- Po₄TaTl₃ [I4̄3m]: r2SCAN electronic contribution to the dielectric constant from r2SCAN 11.07
- BaBr₄Pb [Pmn2₁]: r2SCAN electronic contribution to the dielectric constant from r2SCAN 4.35
- BeLi₂O₁₂P₄ [P4̄2₁c]: r2SCAN electronic contribution to the dielectric constant from r2SCAN 2.38
- BrCaCuO₂ [Cmcm]: r2SCAN electronic contribution to the dielectric constant from r2SCAN 4.40
- BiSe₃Si [R3̄]: r2SCAN electronic contribution to the dielectric constant from r2SCAN 9.64
- RbAlSe2 [I-42d]: r2SCAN electronic contribution to the dielectric constant from r2SCAN 4.32
- K2NiS2 [Immm]: r2SCAN electronic contribution to the dielectric constant from r2SCAN 5.12
- AlAs₂Na₃ [Ibam]: r2SCAN electronic contribution to the dielectric constant from r2SCAN 6.40
- Li₂O₆PdTe [R3]: r2SCAN electronic contribution to the dielectric constant from r2SCAN 4.77
- AlGaLa₂O₆ [R3̄]: r2SCAN electronic contribution to the dielectric constant from r2SCAN 4.48
- CsRb2Au3As2 [R-3m]: r2SCAN electronic contribution to the dielectric constant from r2SCAN 7.27
- AgBiS₂ [R3̄m]: r2SCAN electronic contribution to the dielectric constant from r2SCAN 15.01
- Tl3TaS4 [I-43m]: r2SCAN electronic contribution to the dielectric constant from r2SCAN 6.53
- N₅SiTh₂Y [P4/ncc]: r2SCAN electronic contribution to the dielectric constant from r2SCAN 7.20
- Ca2MgTeO6 [P21/c]: r2SCAN electronic contribution to the dielectric constant from r2SCAN 3.45
- F₅Fr₂OPa [I4mm]: r2SCAN electronic contribution to the dielectric constant from r2SCAN 2.29
- Au₂LiNaS₄ [C2/m]: r2SCAN electronic contribution to the dielectric constant from r2SCAN 8.04
- Ruddlesden–Popper Cl₂Cs₂I₂Sn: r2SCAN electronic contribution to the dielectric constant from r2SCAN 4.07
- BrCl₄Rb₂Sb [Cm]: r2SCAN electronic contribution to the dielectric constant from r2SCAN 3.05
- RbTaB2O6 [Pmn21]: r2SCAN electronic contribution to the dielectric constant from r2SCAN 3.09
- AcCuH₆Sr [Cm]: r2SCAN electronic contribution to the dielectric constant from r2SCAN 7.55
- chalcopyrite GaInP₂: r2SCAN electronic contribution to the dielectric constant from r2SCAN 9.63
- LuYCl6 [R3]: r2SCAN electronic contribution to the dielectric constant from r2SCAN 2.70
- IrPSe [Pca21]: r2SCAN electronic contribution to the dielectric constant from r2SCAN 13.66
- CdMg₄N₄Zn [P4/mmm]: r2SCAN electronic contribution to the dielectric constant from r2SCAN 4.38
- AlB₃O₆ [C2]: r2SCAN electronic contribution to the dielectric constant from r2SCAN 2.44
- As₄Ca₃ [Fdd2]: r2SCAN electronic contribution to the dielectric constant from r2SCAN 11.49
- CaNO₂Ta [P2₁2₁2₁]: r2SCAN electronic contribution to the dielectric constant from r2SCAN 6.23
- Cu₃PS₃Se [Pmn2₁]: r2SCAN electronic contribution to the dielectric constant from r2SCAN 9.46
- Al₂BH₁₂Li₃ [C2]: r2SCAN electronic contribution to the dielectric constant from r2SCAN 2.58
- AgO₄Re [C2/m]: r2SCAN electronic contribution to the dielectric constant from r2SCAN 3.69
- Cu₃Li₃O₈V₂ [P1]: r2SCAN electronic contribution to the dielectric constant from r2SCAN 6.37